crystal; space group; case; method; remark; result
interstitial H in a TiN(001)/a-ZrO2/TiN(001) stack with an excess of 5.2 O per nm²; -; 8.1 Å from the electrode surface plane at interface 1, inside amorphous ZrO2, 8.6×10¹³ cm⁻²; HSE06; one site in one model; "charge state at the electrode Fermi level 1 e; number of electrons the electrode gains from the defect, from Bader analysis 0.35; d(H–O), shortest bond of the H atom 0.970 Å; net Bader charge of the H atom 0.58 e"
gaseous methoxo(methyl)bis(methylcyclopentadienyl)zirconium (Zr(MeCp)2Me(OMe)); -; O atom (bonded to C and Zr), free molecule; r2SCAN ΔSCF on r2SCAN+rVV10 geometries; its lab check passed, but lacked some of these elements; "O 1s photoelectron peak position on a vacuum-referenced binding-energy scale calibrated with one experimental line 536.37 eV; oxygen 1s core-electron binding energy shift (ΔCEBE) from O bonded to 2 H in gaseous H2O -3.53 eV; O 1s CLS in the initial-state approximation, relative to O bonded to 2 H in an isolated H2O molecule -0.80 eV; core-hole screening part of the O 1s CLS relative to O coordinated to 2 H in an isolated H2O molecule -2.73 eV"
ordered In0.125Al0.875N; Cm; argon at an interstitial site, ordered compound, μ_i set to the pure elements; HSE06; "a lower state may be missing; not checked against measurements"; "ΔH_f (E_F = E_VBM + E_g/2) 9.53 eV; defect charge state q (E_F at midgap) 0.00 e; defect formation energy of the +2 charge state for E_F at the valence band edge 6.91 eV; defect formation energy of the +1 charge state for E_F at the valence band edge 7.51 eV; defect formation energy of the 0 charge state for E_F at the valence band edge 9.53 eV"
CH3CCHCCH2* → CH2CCHCCH2* + H* on the Al-terminated θ-CuAl2(001) surface; -; -; harmonic transition-state theory on RPBE//rev-vdW-DF2; -; "log10 of the forward rate coefficient in s⁻¹ at 200 °C 1.4; log10 of the forward rate coefficient in s⁻¹ at 300 °C 3.3; log10 of the forward rate coefficient in s⁻¹ at 400 °C 4.7; log10 of the reverse rate constant in s⁻¹ at 300 °C, per site at unit coverages 8.9"
substitutional F at the O site in amorphous Ga2O3; -; O site, first coordination shell in the undefected structure: 3 Ga at 1.86, 1.86, 1.89 Å; DD-PBE0; "a learned potential made the glass; not checked against measurements; one site in one model; may include the glass's own relaxation"; (1+/1-) charge transition level below the CBM 0.56 eV
an adlayer of NH3 on Ni/Si-terminated NiSi(010) (axes b < a < c); -; 1.16 nm² cell; harmonic free energies on RPBE//rev-vdW-DF2; "not checked against measurements; rough, and ignores reactions"; "equilibrium surface density of the adlayer, 200 °C, 10 Pa NH3 0.0 per nm²; equilibrium surface density of the adlayer, 300 °C, 10 Pa NH3 0.0 per nm²; equilibrium surface density of the adlayer, 400 °C, 10 Pa NH3 0.0 per nm²"
fluorinated (110) surface of rutile SnO2, with initial terminal and bridging F coverages of 4.7 and 4.7 nm⁻², respectively, after substituting 2 F for each of 1.6 O per nm²; -; 1.29 nm² slab cell; r2SCAN+rVV10; "a rebuilt layer, which a real surface needn't reach; sensitive to the slab's thickness"; ΔE_vac vs. the unmodified surface (referenced to the potential deep in the slab) -0.40 eV
bare Ge(001)-2×1 surface; -; "reaction PH3(g) → PH2* + H* (dissociative adsorption; PH2 goes to the Ge atom and H to the Sn atom) at the two atoms of one dimer (bare Ge and bare Sn), in-plane supercell area 2.56 nm²"; r2SCAN+rVV10; not checked against measurements; "ΔE_ads before reaction (negative if bound) -1.10 eV; reaction energy relative to the separated reactants -1.20 eV"
InGaZnO4 (amorphous, quench rate = 270 K/ps); -; Zn atom (bonded to 4 O at 1.89 to 2.06 Å), undefected host, quenched structure no. 8; r²SCAN; "such values missed their lab check; a learned potential made the glass"; "QCC C_Q for Zn-67 -23.6 MHz; EFG tensor asymmetry 0.45"
the gas-phase reaction iPr-dad → CH3CH(CH3)NCHCHNCHCH3 + CH3; -; iPr-dad: 1,4-diisopropyl-1,4-diazabutadiene; rev-vdW-DF2//PBE0-D3(BJ); -; heat of reaction, ΔH, at 298 K 274.1 kJ/mol
polar Pca2₁ phase of HfO2 with 12.5 cat.% Y and 12.5 cat.% Ta; -; relaxed lattice parameters and positions (zero stress), one Hf24Y4Ta4O64 SQS, no configurational averaging; r2SCAN+rVV10; -; "mean static dielectric constant at fixed strain 22.5; clamped static relative permittivity along a (long axis) 19.9; κ along b (static, fixed strain) 24.6; polar-axis (c) static dielectric constant, strain-clamped 23.0"
rhombohedral Sb2Te3; R-3m; interstitial Cu, in the growth that favours it most, with chemical potentials relative to the elements of 0 eV for Cu; r2SCAN+rVV10 with HSE06 band edges; "an unsure finite-size correction; a lower state may be missing; not checked against measurements"; "defect formation energy of the +1 charge state for E_F at the valence band edge 0.50 eV; ΔH_f (E_F = E_VBM + E_g/2) 0.71 eV"
P21/c monoclinic phase of Hf0.5Zr0.5O2 with Ga dopants at 12.5% of cation sites and charge-neutralizing O vacancies at 3.12% of sites; -; relaxed lattice parameters and positions (zero stress), one Hf14Zr14Ga4O62 SQS, no configurational averaging; PBEsol; not checked against measurements; energy above the polar orthorhombic phase (Pca2_1) -50.5 meV per formula unit
gas-phase reaction Mo(O)Et4 → Mo(O)Et3 + Et; -; -; PBE0-D3(BJ); -; "Mo-L bond length in the reactant (L = leaving ligand, bound through C) 2.193 Å; sum of Wiberg-Mayer bond orders to the leaving ligand 0.73; relaxed bond stiffness (inverse compliance) of the bond being cleaved 180 N/m; Bader charge of the leaving ligand in the reactant -0.32 e; electronic dissociation energy with fragments kept at their geometries in the reactant 254 kJ/mol"
a free-standing (0001) film of 6 cation layers cut from wurtzite (P63mc) AlN; -; 2×2 cell, with 2 × (Cl⁻ added on the positive face and H⁺ added on the negative face) per 33 Å² cell; one-shot HSE06 on r2SCAN+rVV10 orbitals and geometries; "not checked against measurements; includes the effect of the field from its faces' net charge"; "slab energy in excess of the bulk crystal and free HCl at 0 K, divided by the total area of both surfaces 0.897 J/m^2; excess energy over bulk wurtzite (space group P63mc) and isolated HCl at 0 K 155.6 meV per cation"
a-Al2O3/a-In3GaZn2O8 interface with a nearby oxygen vacancy; -; within a-Al2O3, 3.2 Å beyond interface 1, first shell of 3 Al; HISS; "one site in one model; one charge is only metastable; not converged with the cell's size; a lower structure may be missing; the same calculation in HSE06 missed its lab check"; "(+2/+1) charge transition level above the a-In3GaZn2O8 VBM 5.07 eV; (+2/0) charge transition level above the a-In3GaZn2O8 VBM 4.19 eV"
gas-phase formation of SiH2IOCHO and HI from SiH2I2 and HCOOH by protonolysis; -; -; ωB97X-D3(BJ); -; "Si-O bond length in the first product (bond formed by the reaction) 1.68 Å; Mayer bond index for the Si-O bond formed in the first product 1.08; Hirshfeld charge q(Si) in the first product 0.37 e; distance between the newly bonded H and I atoms in the second product 1.61 Å; BO_Mayer(H–I) of the new bond in product 2 0.99"
gaseous CrBr2; -; -; ωB97M-V//PBE0-D3(BJ); -; ground-state spin multiplicity, M = 2S + 1 5
a-In–Ga–Zn–O with cation ratio In:Ga:Zn = 1:4:1; -; "O atom (of a hydroxyl; neighbours Ga at 1.86 Å (which has 4 O), Zn at 1.99 Å (4 O); H at 0.984 Å; 0.98 Å from the defect) at interstitial H (charge -1; as a hydroxyl; nearest metals Ga at 2.4 Å, Zn at 2.5 Å, Zn at 2.5 Å, Ga at 2.8 Å and In at 3.0 Å)"; r2SCAN ΔSCF; "a learned potential made the glass; it may ionize in a larger cell; metals trap two of the electrons, and in HSE06 such forms are almost never as stable as charge +1; without the cell's charged background, about 0.2 eV higher per unit of positive charge"; O 1s core-level shift (CLS) from the mean O binding energy in the pristine film 1.23 eV
hydroxylated alpha-Al2O3 (0001) surface with 15.3 bridging OH groups per square nanometre; -; reaction O-H* + AlMe2Cl → O-AlMeCl* + CH4 (first ligand exchange), in-plane supercell area 1.37 nm²; HSE06-D3(BJ)//r2SCAN+rVV10; r2SCAN+rVV10 missed its lab check on barriers; "activation barrier from the adsorbed state 0.67 eV; ΔE_TS with reactants at infinite separation as reference -1.45 eV; E_a,rev (from adsorbed products) 1.50 eV"
polar Pca2₁ ZrO2 with cation-site Sc and anion-site F fractions of 3.12% and 1.56% respectively; -; relaxed lattice parameters and positions (zero stress), one Zr31ScO63F SQS, no configurational averaging; LDA; not checked against measurements; "Hill bulk modulus, B_H 223 GPa; Hill-averaged shear modulus 109 GPa"
bixbyite In2O3; Ia-3; magnesium on the indium site, charge -1, on the In site with 6 O at 2.18 Å, atom: O with 3 In at 2.11 to 2.20 Å and 1 Mg at 2.15 Å, 2.1 Å from the defect; HSE06 ΔSCF on r2SCAN geometries; such values missed their lab check; O 1s core-level shift relative to the perfect crystal -0.72 eV
N-doped antipolar Pbca ZrO2 (6.25% of anion sites) with charge-compensating vacancies on 3.12% of the O sites; -; σ = 0, Zr32O58N4 supercell; HSE06 on r2SCAN+rVV10 geometries; "not checked against measurements; the polar phase is strongly distorted; a more distorted form of the stress-free polar phase is lower"; energy above the polar orthorhombic phase (Pca2_1) -17.8 meV per formula unit
dissociation step *SiHCH3 → *CH3 + *SiH on the (110) facet of Mo; -; -; rev-vdW-DF2; not checked against measurements; ΔE_rxn (species adsorbed separately) -0.06 eV